Ge dangling bond backed by Si_2Ge, with added Cl, in the interface region of SiO2 on a strain-relaxed Si0.5Ge0.5(001) substrate, 0.9 Å into the Si0.5Ge0.5 from interface 1; DFT-HSE06 (remark: one site in one model; shallow levels aren't counted; a lower structure may be missing); stable charge across the gap of Si0.5Ge0.5: 0.00 e